Calculated properties

crystal; symmetry; case; method; remark; magnetic moment [μ_B/atom]; expt.
CoCu2; I4/mmm; -; PBEsol; -; 0.5; -
FeCoB; Pbcm; (010) surface, 5.0 Å film; PBE; -; 1.1; -
CdMnCl4; C2/m; ultrathin sheet, 1 monolayer; LDA+U; -; 0.8; -
MnNiSeTe; P3m1; -; PBEsol; -; 0.8; -
FeCoNi; -; (100) film, about 12 Å thick ({0001} on the underlying hexagonal axes); r2SCAN; -; 1.7; -
H2FeO2; P-3m1; sheet, 3 layers; r2SCAN+rVV10; -; 0.8; -
Co4C; Pm-3m; -; PW91; -; 1.2; -
AlFeCoNi; I4/mmm; -; PBE; -; 1.0; -
MnNbAs2; P-3m1; -; PBEsol; -; 0.5; -
Cu2Sb-type MnAlGe; P4/nmm; (100) surface, 5.8 Å film; rVV10; -; 0.7; -
MnPSe3; -; ultrathin sheet; PBE; -; 0.9; -
L12 Fe3Ga; Pm-3m; (111) slab, 8.3 Å thin film; PBE; -; 1.7; -
CdI2-type VTe2; -; ultrathin sheet, 2 layers thick; r2SCAN+rVV10; -; 0.4; -
RhCo; P-6m2; -; r2SCAN; -; 1.3; -
CoFe; P21/m; (010) slab, 9.9 Å thin film; AM05; -; 2.2; -
FeTe2; -; film, in (010) orientation,, ~9 Å thick, outermost Te replaced by S; PBEsol; -; 0.1; -
MoNiSi; F-43m; (110) slab, 5.9 Å thin film; r2SCAN; -; 0.0; -
Co; -; film, in (0001) orientation,, ~14 Å thick, outermost Co replaced by Rh; WC; -; 1.3; -
NiAs-type CrSb; P63/mmc; (11-20) slab, 6.0 Å thin film; LDA; -; 1.5; -
L12 Ni3Pt; Pm-3m; (111) slab, 4.2 Å thin film; PBE; -; 0.7; -
tetrataenite (NiFe); -; (110) slab, 5.2 Å thin film; LDA; doubtful: the k-mesh, or the interpolation on it, may be too coarse; 1.7; -
CoCu; C2/m; (100) surface, 8.2 Å film; PBEsol; -; 0.9; -
CoPd; R-3m; (10-10) slab, 3.8 Å thin film; PBEsol; -; 1.1; -
Mn2CuSn; Ama2; (100) slab, 8.6 Å thin film; PBEsol; -; 1.4; -
VCrO2Cl2; -; sheet; HSE06; -; 0.8; -
FeB; Pnma; (001) slab, 9.9 Å thin film; r2SCAN; -; 1.0; -
MnP; Pnma; -; PBEsol; -; 0.6; saturation moment per atom = 0.6 μB (B31, 2S per Mn from saturation magnetization)
Ta2TiVO8; Cm; -; r2SCAN; -; 0.2; -
HfTaTi2O8; C2/m; -; PBEsol; -; 0.1; -
Ni; -; (111) slab, 10.2 Å thin film; PBE; -; 0.6; -
Fe2TeO6; P42/mnm; (001) slab, 17.9 Å thin film; r2SCAN; not the ground state; 1.0; -
CuNi3; Pm-3m; -; PBEsol; -; 0.4; -